Relaxed structures from a DFT study of these cases:
- the Σ99 (771)[1-10] symmetric tilt grain boundary in fcc Cu; pulled along its normal at 0 K with the lateral lattice held, 66-site bicrystal 2.5 Å across at its narrowest with boundaries 12 Å apart
- a perfect crystal of fcc Cu; pulled normal to (771) at 0 K with the lateral lattice held and no shear, in its smallest cell

They can include metastable forms, forms that only their symmetry keeps from distorting, and reference structures, such as a clean host or a free molecule. Many lattices were held, and may come from another functional. Learned potentials proposed many of the starting structures, and made any amorphous part.

A periodic cell (66 Cu atoms), relaxed in PBEsol with the lattice held, which leaves a tensile stress of 10.1 GPa along z:
66
Lattice="2.5238 0 0 -1.2619 12.5558 0 0 0 26.3341" pbc="T T T"
Cu 1.252 1.251 1.208
Cu -0.011 5.848 1.261
Cu -0.012 9.831 1.253
Cu -0.009 3.294 2.22
Cu 1.252 7.868 2.52
Cu 1.252 11.839 2.482
Cu 1.251 5.268 3.432
Cu 1.253 1.324 3.651
Cu -0.008 9.897 3.772
Cu -0.011 7.229 4.655
Cu -0.01 3.331 4.763
Cu 1.255 11.939 4.974
Cu 1.253 9.171 5.869
Cu 1.252 5.297 5.968
Cu 1.254 1.404 6.133
Cu -0.008 11.141 7.027
Cu -0.008 7.249 7.192
Cu -0.007 3.374 7.291
Cu -0.009 0.606 8.186
Cu 1.254 9.215 8.397
Cu 1.256 5.317 8.506
Cu 1.253 2.649 9.388
Cu -0.008 11.222 9.51
Cu -0.006 7.278 9.729
Cu -0.006 4.677 10.64
Cu -0.007 0.707 10.678
Cu 1.255 9.252 10.94
Cu 1.258 2.715 11.907
Cu 1.256 6.697 11.899
Cu -0.005 11.295 11.952
Cu -0.005 0.73 13.163
Cu -0.006 4.709 13.163
Cu -0.008 8.728 13.163
Cu 1.256 2.715 14.419
Cu 1.254 6.697 14.428
Cu -0.01 11.295 14.374
Cu 1.253 9.252 15.386
Cu -0.01 0.707 15.648
Cu -0.008 4.678 15.686
Cu -0.008 7.278 16.598
Cu -0.01 11.222 16.818
Cu 1.251 2.649 16.938
Cu 1.254 5.317 17.821
Cu 1.253 9.216 17.93
Cu -0.01 0.607 18.141
Cu -0.009 3.374 19.036
Cu -0.009 7.249 19.134
Cu -0.008 11.143 19.3
Cu 1.253 1.404 20.194
Cu 1.252 5.297 20.359
Cu 1.253 9.172 20.458
Cu 1.254 11.939 21.353
Cu -0.009 3.331 21.564
Cu -0.011 7.23 21.672
Cu -0.008 9.896 22.555
Cu 1.254 1.324 22.677
Cu 1.252 5.268 22.895
Cu 1.252 7.867 23.808
Cu 1.253 11.839 23.845
Cu -0.009 3.294 24.107
Cu 1.251 1.251 25.119
Cu -0.01 5.848 25.066
Cu -0.012 9.831 25.075
Cu 1.253 3.816 26.331
Cu 1.25 7.836 26.331
Cu 1.249 11.816 26.331

A periodic cell (66 Cu atoms), relaxed in PBEsol with the lattice held, which leaves a tensile stress of 14.5 GPa along z:
66
Lattice="2.5238 0 0 -1.2619 12.5558 0 0 0 27.0589" pbc="T T T"
Cu 1.263 1.172 1.238
Cu -0.006 5.732 1.289
Cu -0.005 9.734 1.274
Cu -0.002 3.226 2.297
Cu 1.26 11.753 2.531
Cu 1.257 7.755 2.57
Cu 1.258 5.227 3.544
Cu 1.26 1.253 3.734
Cu -0.003 9.789 3.838
Cu -0.004 7.23 4.801
Cu -0.004 3.278 4.897
Cu 1.259 11.832 5.071
Cu 1.26 9.224 6.047
Cu 1.258 5.277 6.134
Cu 1.258 1.316 6.268
Cu -0.001 11.231 7.252
Cu -0.002 7.27 7.386
Cu -0.005 3.323 7.474
Cu -0.002 0.714 8.449
Cu 1.259 9.27 8.623
Cu 1.259 5.317 8.72
Cu 1.259 2.758 9.682
Cu -0.004 11.294 9.785
Cu -0.004 7.32 9.976
Cu -0.006 0.794 10.988
Cu -0.003 4.79 10.95
Cu 1.255 9.321 11.223
Cu 1.258 2.812 12.246
Cu 1.259 6.813 12.23
Cu -0.011 11.375 12.283
Cu -0.007 0.815 13.525
Cu -0.005 4.817 13.525
Cu -0.003 8.849 13.524
Cu 1.255 2.812 14.803
Cu 1.257 6.814 14.818
Cu -0.008 11.375 14.766
Cu 1.255 9.32 15.826
Cu -0.007 0.793 16.061
Cu -0.006 4.791 16.097
Cu -0.007 7.319 17.074
Cu -0.008 11.293 17.264
Cu 1.255 2.758 17.368
Cu 1.255 5.316 18.33
Cu 1.256 9.269 18.426
Cu -0.008 0.713 18.6
Cu -0.008 3.322 19.576
Cu -0.006 7.27 19.663
Cu -0.006 11.23 19.797
Cu 1.253 1.315 20.781
Cu 1.253 5.276 20.915
Cu 1.255 9.224 21.003
Cu 1.254 11.831 21.979
Cu -0.008 3.277 22.152
Cu -0.008 7.229 22.249
Cu -0.009 9.788 23.211
Cu 1.256 1.252 23.314
Cu 1.254 5.226 23.505
Cu 1.253 7.755 24.48
Cu 1.253 11.753 24.518
Cu -0.007 3.225 24.753
Cu 1.254 1.171 25.813
Cu -0.01 5.732 25.761
Cu -0.008 9.734 25.776
Cu 1.254 3.697 27.055
Cu 1.254 7.729 27.054
Cu 1.256 11.731 27.055

A periodic cell (66 Cu atoms), relaxed in PBEsol with the lattice held, which leaves a tensile stress of 18.3 GPa along z:
66
Lattice="2.5238 0 0 -1.2619 12.5558 0 0 0 27.7837" pbc="T T T"
Cu 1.267 1.125 1.267
Cu -0.009 5.681 1.319
Cu -0.006 9.686 1.298
Cu 0.002 3.188 2.364
Cu 1.254 7.704 2.626
Cu 1.261 11.711 2.589
Cu 1.261 5.201 3.645
Cu 1.262 1.217 3.826
Cu -0.005 9.741 3.923
Cu -0.002 7.218 4.931
Cu -0.003 3.251 5.029
Cu 1.257 11.788 5.187
Cu 1.262 9.233 6.209
Cu 1.259 5.264 6.297
Cu 1.256 1.282 6.421
Cu 0.001 11.257 7.456
Cu -0.004 7.274 7.577
Cu -0.007 3.306 7.667
Cu 0 0.751 8.687
Cu 1.258 9.289 8.845
Cu 1.256 5.321 8.944
Cu 1.26 2.8 9.952
Cu -0.007 11.323 10.051
Cu -0.009 7.339 10.231
Cu -0.001 4.835 11.249
Cu -0.006 0.83 11.286
Cu 1.253 9.351 11.51
Cu 1.258 2.853 12.575
Cu 1.262 6.861 12.558
Cu -0.01 11.414 12.609
Cu -0.007 0.853 13.884
Cu -0.003 4.861 13.884
Cu 0 8.892 13.884
Cu 1.258 2.853 15.192
Cu 1.261 6.862 15.21
Cu -0.008 11.414 15.159
Cu 1.255 9.352 16.257
Cu -0.006 0.832 16.483
Cu -0.001 4.837 16.519
Cu -0.006 7.341 17.538
Cu -0.006 11.324 17.717
Cu 1.259 2.801 17.815
Cu 1.253 5.323 18.822
Cu 1.256 9.29 18.923
Cu -0.006 0.752 19.081
Cu -0.009 3.306 20.101
Cu -0.007 7.276 20.19
Cu -0.005 11.261 20.312
Cu 1.251 1.281 21.347
Cu 1.254 5.265 21.468
Cu 1.256 9.236 21.558
Cu 1.252 11.79 22.579
Cu -0.009 3.252 22.735
Cu -0.008 7.219 22.835
Cu -0.012 9.741 23.843
Cu 1.253 1.218 23.943
Cu 1.255 5.2 24.122
Cu 1.25 7.706 25.14
Cu 1.252 11.71 25.176
Cu -0.008 3.19 25.401
Cu -0.011 5.681 26.448
Cu 1.253 1.127 26.5
Cu -0.008 9.688 26.466
Cu 1.252 3.653 27.774
Cu 1.255 7.682 27.774
Cu 1.257 11.688 27.775

A periodic cell (66 Cu atoms), relaxed in PBEsol with the lattice held, which leaves a tensile stress of 21.2 GPa along z:
66
Lattice="2.5238 0 0 -1.2619 12.5558 0 0 0 28.5085" pbc="T T T"
Cu 1.258 1.101 1.303
Cu -0.007 9.662 1.33
Cu -0.015 5.655 1.354
Cu -0.006 3.171 2.436
Cu 1.247 7.68 2.692
Cu 1.253 11.688 2.653
Cu 1.257 5.186 3.748
Cu 1.254 1.201 3.92
Cu -0.013 9.717 4.017
Cu -0.007 7.213 5.062
Cu -0.009 3.238 5.169
Cu 1.249 11.77 5.313
Cu 1.257 9.243 6.369
Cu 1.251 5.259 6.465
Cu 1.248 1.264 6.581
Cu -0.006 11.276 7.656
Cu -0.009 7.282 7.77
Cu -0.015 3.299 7.866
Cu -0.007 0.773 8.924
Cu 1.254 9.302 9.067
Cu 1.25 5.329 9.174
Cu 1.256 2.824 10.219
Cu -0.011 11.339 10.316
Cu -0.011 7.354 10.489
Cu -0.004 4.861 11.545
Cu -0.01 0.855 11.583
Cu 1.25 9.372 11.8
Cu 1.255 2.879 12.907
Cu 1.261 6.884 12.883
Cu -0.016 11.442 12.932
Cu -0.009 0.876 14.245
Cu -0.005 4.884 14.246
Cu 0 8.9 14.243
Cu 1.256 2.879 15.585
Cu 1.263 6.885 15.607
Cu -0.012 11.443 15.56
Cu 1.253 9.372 16.691
Cu -0.007 0.855 16.909
Cu -0.001 4.862 16.945
Cu -0.01 7.354 18.001
Cu -0.007 11.339 18.175
Cu 1.261 2.825 18.272
Cu 1.252 5.328 19.316
Cu 1.257 9.303 19.425
Cu -0.001 0.771 19.568
Cu -0.009 3.299 20.624
Cu -0.006 7.281 20.722
Cu -0.001 11.276 20.836
Cu 1.254 1.264 21.907
Cu 1.257 5.258 22.024
Cu 1.261 9.242 22.121
Cu 1.253 11.768 23.178
Cu -0.005 3.239 23.321
Cu -0.001 7.212 23.43
Cu -0.009 9.716 24.474
Cu 1.257 1.201 24.571
Cu 1.262 5.185 24.744
Cu 1.253 7.679 25.799
Cu 1.26 11.686 25.837
Cu 0.001 3.169 26.054
Cu -0.011 5.653 27.138
Cu 1.267 1.098 27.187
Cu -0.005 9.663 27.161
Cu 1.248 3.632 28.504
Cu 1.253 7.654 28.499
Cu 1.26 11.665 28.499

A periodic cell (66 Cu atoms), relaxed in PBEsol with the lattice held, which leaves a tensile stress of 23.2 GPa along z:
66
Lattice="2.5238 0 0 -1.2619 12.5558 0 0 0 29.2333" pbc="T T T"
Cu 1.258 1.07 1.349
Cu -0.014 5.653 1.397
Cu -0.009 9.65 1.363
Cu -0.002 3.155 2.506
Cu 1.254 11.668 2.724
Cu 1.248 7.671 2.764
Cu 1.258 5.173 3.849
Cu 1.254 1.191 4.018
Cu -0.013 9.707 4.118
Cu -0.006 7.205 5.19
Cu -0.008 3.23 5.308
Cu 1.249 11.762 5.444
Cu 1.258 9.241 6.528
Cu 1.252 5.256 6.633
Cu 1.251 1.26 6.746
Cu -0.005 11.279 7.851
Cu -0.01 7.282 7.964
Cu -0.013 3.298 8.07
Cu -0.005 0.777 9.152
Cu 1.253 9.308 9.289
Cu 1.249 5.333 9.407
Cu 1.257 2.832 10.48
Cu -0.011 11.347 10.579
Cu -0.013 7.364 10.752
Cu -0.004 4.866 11.835
Cu -0.01 0.87 11.873
Cu 1.248 9.384 12.09
Cu 1.254 2.889 13.236
Cu 1.26 6.885 13.201
Cu -0.016 11.47 13.246
Cu -0.012 0.885 14.607
Cu -0.006 4.889 14.608
Cu 0 8.862 14.609
Cu 1.253 2.888 15.981
Cu 1.26 6.885 16.015
Cu -0.015 11.467 15.967
Cu 1.249 9.385 17.125
Cu -0.01 0.87 17.341
Cu -0.003 4.865 17.381
Cu -0.013 7.363 18.466
Cu -0.01 11.347 18.635
Cu 1.257 2.831 18.735
Cu 1.248 5.332 19.809
Cu 1.253 9.306 19.925
Cu -0.005 0.777 20.063
Cu -0.013 3.295 21.146
Cu -0.008 7.283 21.251
Cu -0.004 11.278 21.364
Cu 1.25 1.258 22.468
Cu 1.253 5.256 22.58
Cu 1.259 9.24 22.687
Cu 1.25 11.761 23.77
Cu -0.008 3.229 23.907
Cu -0.003 7.204 24.024
Cu -0.012 9.706 25.097
Cu 1.255 1.191 25.196
Cu 1.259 5.174 25.366
Cu 1.249 7.67 26.451
Cu 1.255 11.668 26.49
Cu -0.002 3.154 26.705
Cu -0.014 5.652 27.819
Cu 1.259 1.07 27.864
Cu -0.009 9.649 27.852
Cu 1.246 3.677 29.224
Cu 1.252 7.648 29.224
Cu 1.256 11.654 29.224

A periodic cell (66 Cu atoms), relaxed in PBEsol with the lattice held, which leaves a tensile stress of 23.6 GPa along z:
66
Lattice="2.5238 0 0 -1.2619 12.5558 0 0 0 29.4145" pbc="T T T"
Cu 1.254 1.058 1.369
Cu -0.02 5.659 1.409
Cu -0.014 9.649 1.371
Cu -0.006 3.152 2.528
Cu 1.25 11.664 2.744
Cu 1.243 7.672 2.782
Cu 1.255 5.173 3.873
Cu 1.25 1.191 4.044
Cu -0.017 9.705 4.145
Cu -0.007 7.205 5.223
Cu -0.012 3.23 5.343
Cu 1.247 11.761 5.478
Cu 1.256 9.24 6.567
Cu 1.252 5.256 6.675
Cu 1.248 1.259 6.787
Cu -0.006 11.277 7.899
Cu -0.01 7.282 8.011
Cu -0.014 3.298 8.12
Cu -0.006 0.775 9.208
Cu 1.253 9.308 9.344
Cu 1.249 5.336 9.465
Cu 1.258 2.831 10.542
Cu -0.01 11.347 10.644
Cu -0.013 7.365 10.815
Cu -0.011 0.876 11.943
Cu -0.003 4.864 11.904
Cu 1.248 9.385 12.16
Cu 1.256 2.889 13.317
Cu 1.261 6.876 13.274
Cu -0.013 11.481 13.318
Cu -0.01 0.885 14.697
Cu -0.006 4.888 14.699
Cu 0 8.825 14.7
Cu 1.256 2.889 16.078
Cu 1.261 6.876 16.121
Cu -0.013 11.48 16.077
Cu 1.25 9.386 17.234
Cu -0.009 0.876 17.453
Cu -0.003 4.863 17.492
Cu -0.014 7.364 18.582
Cu -0.01 11.348 18.751
Cu 1.257 2.831 18.853
Cu 1.248 5.333 19.931
Cu 1.252 9.309 20.051
Cu -0.004 0.777 20.186
Cu -0.012 3.298 21.275
Cu -0.01 7.281 21.381
Cu -0.008 11.28 21.495
Cu 1.248 1.26 22.607
Cu 1.25 5.258 22.719
Cu 1.254 9.241 22.826
Cu 1.247 11.762 23.917
Cu -0.009 3.231 24.052
Cu -0.007 7.206 24.171
Cu -0.016 9.708 25.249
Cu 1.251 1.191 25.352
Cu 1.253 5.175 25.518
Cu 1.244 7.674 26.61
Cu 1.25 11.664 26.65
Cu -0.005 3.153 26.867
Cu 1.254 1.062 28.027
Cu -0.02 5.661 27.982
Cu -0.014 9.65 28.024
Cu 1.241 3.706 29.399
Cu 1.247 7.653 29.405
Cu 1.251 11.656 29.404

A periodic cell (66 Cu atoms), relaxed in RPBE with the lattice held, which leaves a tensile stress of 1.0 GPa along z:
66
Lattice="2.6022 0 0 -1.3011 12.9458 0 0 0 24.91" pbc="T T T"
Cu 1.305 4.909 0.001
Cu 1.303 8.67 0
Cu 1.303 12.383 0.001
Cu 1.3 1.334 1.182
Cu 0.002 6.833 1.329
Cu 0.001 10.554 1.289
Cu 0.001 3.41 1.8
Cu 1.301 12.504 2.509
Cu 1.302 8.767 2.623
Cu 1.302 5.279 2.929
Cu 1.302 1.644 3.568
Cu -0.001 10.736 3.854
Cu 0 7.149 4.119
Cu -0.001 3.632 4.505
Cu 1.299 12.796 4.983
Cu 1.299 9.051 5.305
Cu 1.299 5.53 5.641
Cu 1.297 1.909 6.058
Cu -0.004 11.029 6.399
Cu -0.004 7.408 6.815
Cu -0.003 3.888 7.151
Cu -0.006 0.142 7.475
Cu 1.295 9.306 7.953
Cu 1.296 5.79 8.337
Cu 1.297 2.202 8.603
Cu -0.008 11.294 8.89
Cu -0.006 7.658 9.529
Cu -0.006 4.173 9.832
Cu -0.003 0.435 9.948
Cu 1.296 9.528 10.658
Cu 1.293 6.106 11.128
Cu 1.295 2.385 11.167
Cu 0 11.605 11.275
Cu -0.008 0.557 12.456
Cu -0.009 4.268 12.456
Cu -0.01 8.03 12.458
Cu -0.016 11.603 13.635
Cu 1.292 2.384 13.745
Cu 1.292 6.105 13.785
Cu 1.289 9.529 14.256
Cu -0.011 0.433 14.964
Cu -0.008 4.171 15.08
Cu -0.009 7.659 15.384
Cu -0.005 11.295 16.022
Cu 1.293 2.202 16.308
Cu 1.294 5.79 16.574
Cu 1.295 9.307 16.96
Cu -0.004 0.141 17.437
Cu -0.005 3.887 17.76
Cu -0.005 7.409 18.096
Cu -0.004 11.031 18.513
Cu 1.298 1.909 18.853
Cu 1.299 5.53 19.27
Cu 1.299 9.053 19.606
Cu 1.298 12.798 19.93
Cu -0.001 3.633 20.406
Cu 0 7.151 20.79
Cu 0 10.738 21.059
Cu 1.3 1.645 21.345
Cu 1.302 5.282 21.98
Cu 1.302 8.767 22.287
Cu 1.302 12.506 22.404
Cu 0.003 3.413 23.109
Cu 0.002 6.833 23.582
Cu 0.001 10.554 23.622
Cu 1.304 1.338 23.732

A periodic cell (66 Cu atoms), relaxed in RPBE with the lattice held, which leaves a tensile stress of 5.1 GPa along z:
66
Lattice="2.6022 0 0 -1.3011 12.9458 0 0 0 25.6573" pbc="T T T"
Cu 1.304 4.823 0.005
Cu 1.302 8.627 0.001
Cu 1.302 12.374 0.001
Cu 1.302 1.338 1.211
Cu 0 10.529 1.323
Cu 0.002 6.768 1.355
Cu 0.001 3.417 1.934
Cu 1.301 12.489 2.574
Cu 1.301 8.726 2.685
Cu 1.301 5.301 3.077
Cu 1.301 1.624 3.661
Cu -0.002 10.718 3.96
Cu -0.002 7.172 4.282
Cu -0.002 3.617 4.659
Cu 1.298 12.781 5.123
Cu 1.297 9.073 5.478
Cu 1.297 5.525 5.816
Cu 1.296 1.889 6.227
Cu -0.005 11.049 6.605
Cu -0.006 7.414 7.014
Cu -0.007 3.866 7.352
Cu -0.007 0.157 7.71
Cu 1.293 9.322 8.172
Cu 1.292 5.765 8.547
Cu 1.292 2.222 8.872
Cu -0.01 11.313 9.172
Cu -0.01 7.636 9.752
Cu -0.01 4.216 10.148
Cu -0.011 0.449 10.257
Cu 1.29 9.517 10.901
Cu 1.29 2.412 11.507
Cu 1.289 6.177 11.479
Cu -0.011 11.599 11.62
Cu -0.011 0.566 12.83
Cu -0.012 4.313 12.829
Cu -0.013 8.117 12.839
Cu -0.01 11.604 14.041
Cu 1.29 2.412 14.151
Cu 1.289 6.171 14.185
Cu 1.29 9.525 14.765
Cu -0.01 0.452 15.404
Cu -0.01 4.213 15.513
Cu -0.01 7.64 15.904
Cu -0.008 11.316 16.49
Cu 1.293 2.222 16.789
Cu 1.293 5.768 17.109
Cu 1.294 9.324 17.488
Cu -0.006 0.159 17.951
Cu -0.006 3.868 18.307
Cu -0.006 7.415 18.644
Cu -0.005 11.051 19.055
Cu 1.297 1.892 19.433
Cu 1.297 5.527 19.842
Cu 1.298 9.074 20.181
Cu 1.298 12.784 20.538
Cu -0.002 3.619 21
Cu -0.002 7.174 21.377
Cu -0.002 10.718 21.7
Cu 1.299 1.628 22
Cu 1.301 5.304 22.581
Cu 1.301 8.725 22.976
Cu 1.3 12.491 23.086
Cu 0.001 3.421 23.728
Cu 0.002 6.765 24.306
Cu 0 10.529 24.337
Cu 1.301 1.34 24.449

A periodic cell (66 Cu atoms), relaxed in RPBE with the lattice held, which leaves a tensile stress of 7.9 GPa along z:
66
Lattice="2.6022 0 0 -1.3011 12.9458 0 0 0 26.4046" pbc="T T T"
Cu 1.305 4.663 -0.001
Cu 1.302 8.543 0
Cu 1.304 12.362 0
Cu 1.309 1.354 1.238
Cu 0.001 10.478 1.345
Cu 0.002 6.632 1.354
Cu 0.005 3.441 2.079
Cu 1.304 12.461 2.623
Cu 1.303 8.631 2.711
Cu 1.304 5.348 3.258
Cu 1.3 1.593 3.745
Cu 0.002 10.665 4.036
Cu 0 7.231 4.478
Cu -0.001 3.592 4.805
Cu 1.299 12.741 5.24
Cu 1.3 9.127 5.685
Cu 1.299 5.518 5.99
Cu 1.297 1.841 6.373
Cu -0.003 11.097 6.829
Cu -0.004 7.421 7.214
Cu -0.005 3.812 7.517
Cu -0.005 0.198 7.962
Cu 1.297 9.347 8.398
Cu 1.296 5.708 8.724
Cu 1.295 2.276 9.167
Cu -0.005 11.347 9.456
Cu -0.007 7.591 9.947
Cu -0.007 4.308 10.493
Cu -0.007 0.48 10.578
Cu 1.293 9.499 11.124
Cu 1.294 2.46 11.858
Cu 1.294 6.305 11.85
Cu -0.008 11.588 11.962
Cu -0.008 0.576 13.202
Cu -0.007 4.394 13.204
Cu -0.009 8.274 13.203
Cu -0.009 11.586 14.441
Cu 1.294 2.458 14.546
Cu 1.293 6.304 14.56
Cu 1.293 9.499 15.281
Cu -0.006 0.478 15.826
Cu -0.007 4.303 15.912
Cu -0.006 7.593 16.46
Cu -0.005 11.345 16.948
Cu 1.296 2.273 17.24
Cu 1.296 5.708 17.677
Cu 1.297 9.347 18.009
Cu -0.004 0.196 18.443
Cu -0.005 3.812 18.886
Cu -0.003 7.42 19.192
Cu -0.002 11.096 19.577
Cu 1.298 1.841 20.03
Cu 1.299 5.517 20.415
Cu 1.3 9.124 20.719
Cu 1.3 12.741 21.163
Cu -0.001 3.589 21.599
Cu -0.001 7.229 21.929
Cu 0 10.663 22.368
Cu 1.301 1.591 22.657
Cu 1.302 5.345 23.148
Cu 1.301 8.633 23.695
Cu 1.301 12.458 23.78
Cu 0.001 3.438 24.327
Cu 0.001 6.633 25.048
Cu 0 10.478 25.062
Cu 1.301 1.349 25.163

A periodic cell (66 Cu atoms), relaxed in RPBE with the lattice held, which leaves a tensile stress of 7.3 GPa along z:
66
Lattice="2.6022 0 0 -1.3011 12.9458 0 0 0 27.1519" pbc="T T T"
Cu 1.299 3.961 -0.001
Cu 1.298 8.09 0
Cu 1.298 12.19 0
Cu 1.299 1.284 1.251
Cu -0.003 6.045 1.306
Cu -0.004 10.145 1.296
Cu -0.001 3.397 2.287
Cu 1.297 8.125 2.605
Cu 1.298 12.211 2.569
Cu 1.298 5.433 3.538
Cu 1.298 1.374 3.77
Cu -0.003 10.215 3.899
Cu -0.004 7.454 4.801
Cu -0.004 3.442 4.914
Cu 1.297 12.324 5.14
Cu 1.297 9.453 6.054
Cu 1.296 5.468 6.156
Cu 1.295 1.464 6.33
Cu -0.005 11.481 7.248
Cu -0.005 7.477 7.42
Cu -0.006 3.492 7.522
Cu -0.006 0.62 8.436
Cu 1.296 9.502 8.663
Cu 1.296 5.491 8.775
Cu 1.295 2.727 9.677
Cu -0.007 11.57 9.806
Cu -0.007 7.512 10.038
Cu -0.008 0.733 11.007
Cu -0.006 4.817 10.971
Cu 1.292 9.547 11.291
Cu 1.294 2.798 12.279
Cu 1.294 6.895 12.269
Cu -0.009 11.661 12.323
Cu -0.007 0.753 13.575
Cu -0.007 4.851 13.576
Cu -0.008 8.975 13.576
Cu -0.008 11.66 14.828
Cu 1.295 2.797 14.871
Cu 1.295 6.893 14.883
Cu 1.293 9.547 15.861
Cu -0.006 0.732 16.143
Cu -0.005 4.815 16.18
Cu -0.006 7.511 17.112
Cu -0.005 11.569 17.345
Cu 1.296 2.726 17.474
Cu 1.297 5.49 18.375
Cu 1.297 9.501 18.489
Cu -0.005 0.62 18.714
Cu -0.004 3.49 19.628
Cu -0.004 7.476 19.731
Cu -0.004 11.481 19.903
Cu 1.296 1.461 20.821
Cu 1.297 5.466 20.994
Cu 1.297 9.452 21.098
Cu 1.298 12.322 22.012
Cu -0.005 3.44 22.236
Cu -0.004 7.452 22.351
Cu -0.003 10.216 23.253
Cu 1.298 1.372 23.381
Cu 1.298 5.431 23.613
Cu 1.297 8.126 24.546
Cu 1.298 12.21 24.584
Cu -0.001 3.395 24.864
Cu -0.003 6.046 25.844
Cu 1.299 1.283 25.9
Cu -0.004 10.145 25.856

A periodic cell (66 Cu atoms), relaxed in RPBE with the lattice held, which leaves a tensile stress of 10.6 GPa along z:
66
Lattice="2.6022 0 0 -1.3011 12.9458 0 0 0 27.8992" pbc="T T T"
Cu 1.3 1.207 1.279
Cu -0.008 5.928 1.332
Cu -0.008 10.048 1.314
Cu -0.003 3.332 2.363
Cu 1.299 12.124 2.614
Cu 1.293 8.013 2.652
Cu 1.297 5.395 3.651
Cu 1.297 1.301 3.852
Cu -0.006 10.105 3.964
Cu -0.006 7.457 4.947
Cu -0.006 3.389 5.048
Cu 1.294 12.215 5.234
Cu 1.296 9.51 6.232
Cu 1.294 5.447 6.324
Cu 1.292 1.371 6.463
Cu -0.006 11.576 7.476
Cu -0.006 7.498 7.616
Cu -0.008 3.436 7.706
Cu -0.007 0.732 8.707
Cu 1.292 9.558 8.89
Cu 1.295 5.487 8.992
Cu 1.294 2.841 9.978
Cu -0.01 11.645 10.087
Cu -0.008 7.551 10.288
Cu -0.008 0.822 11.325
Cu -0.005 4.935 11.289
Cu 1.292 9.616 11.577
Cu 1.294 2.898 12.627
Cu 1.294 7.019 12.609
Cu -0.006 11.74 12.66
Cu -0.008 0.839 13.944
Cu -0.008 4.963 13.945
Cu -0.007 9.105 13.945
Cu -0.012 11.74 15.228
Cu 1.292 2.898 15.264
Cu 1.294 7.018 15.282
Cu 1.288 9.615 16.314
Cu -0.01 0.823 16.564
Cu -0.006 4.935 16.601
Cu -0.009 7.551 17.602
Cu -0.009 11.645 17.801
Cu 1.294 2.842 17.911
Cu 1.293 5.486 18.898
Cu 1.294 9.557 18.999
Cu -0.006 0.733 19.182
Cu -0.008 3.435 20.183
Cu -0.005 7.499 20.274
Cu -0.003 11.577 20.413
Cu 1.293 1.369 21.426
Cu 1.296 5.446 21.565
Cu 1.295 9.51 21.658
Cu 1.295 12.212 22.657
Cu -0.004 3.388 22.841
Cu -0.006 7.458 22.941
Cu -0.007 10.104 23.928
Cu 1.299 1.301 24.036
Cu 1.295 5.395 24.237
Cu 1.292 8.01 25.238
Cu 1.295 12.124 25.277
Cu -0.007 3.332 25.526
Cu 1.29 1.208 26.61
Cu -0.007 5.928 26.559
Cu -0.008 10.047 26.575
Cu 1.293 3.843 27.894
Cu 1.294 7.983 27.895
Cu 1.293 12.108 27.894

A periodic cell (66 Cu atoms), relaxed in RPBE with the lattice held, which leaves a tensile stress of 13.4 GPa along z:
66
Lattice="2.6022 0 0 -1.3011 12.9458 0 0 0 28.6465" pbc="T T T"
Cu 1.298 12.064 -0.002
Cu 1.306 1.161 1.317
Cu -0.004 9.999 1.344
Cu -0.009 5.874 1.367
Cu 0.002 3.296 2.438
Cu 1.293 7.96 2.714
Cu 1.299 12.079 2.679
Cu 1.3 5.368 3.759
Cu 1.294 1.266 3.949
Cu -0.008 10.055 4.052
Cu -0.003 7.447 5.087
Cu -0.006 3.362 5.193
Cu 1.291 12.167 5.357
Cu 1.296 9.525 6.403
Cu 1.294 5.434 6.498
Cu 1.291 1.332 6.625
Cu -0.005 11.607 7.69
Cu -0.008 7.507 7.818
Cu -0.011 3.418 7.911
Cu -0.008 0.773 8.959
Cu 1.291 9.58 9.123
Cu 1.291 5.494 9.227
Cu 1.294 2.887 10.262
Cu -0.011 11.676 10.366
Cu -0.012 7.572 10.555
Cu -0.011 0.862 11.636
Cu -0.005 4.982 11.6
Cu 1.288 9.648 11.877
Cu 1.296 7.068 12.949
Cu 1.291 2.941 12.971
Cu -0.014 11.784 12.998
Cu -0.01 0.879 14.319
Cu -0.009 5.008 14.319
Cu -0.007 9.144 14.322
Cu -0.013 11.781 15.64
Cu 1.29 2.942 15.667
Cu 1.296 7.067 15.693
Cu 1.288 9.647 16.763
Cu -0.009 0.861 17.002
Cu -0.005 4.982 17.038
Cu -0.011 7.573 18.083
Cu -0.009 11.675 18.272
Cu 1.297 2.887 18.376
Cu 1.292 5.494 19.412
Cu 1.294 9.582 19.514
Cu -0.002 0.774 19.681
Cu -0.007 3.417 20.726
Cu -0.005 7.508 20.822
Cu -0.002 11.61 20.949
Cu 1.294 1.334 22.013
Cu 1.299 5.435 22.139
Cu 1.3 9.525 22.235
Cu 1.296 12.169 23.282
Cu -0.002 3.363 23.445
Cu -0.002 7.451 23.552
Cu -0.007 10.057 24.586
Cu 1.301 1.267 24.689
Cu 1.299 5.372 24.877
Cu 1.295 7.962 25.922
Cu 1.295 12.081 25.962
Cu -0.006 3.296 26.2
Cu 1.293 1.164 27.323
Cu -0.008 5.876 27.272
Cu -0.005 10.001 27.294
Cu 1.292 3.795 28.639
Cu 1.298 7.933 28.642
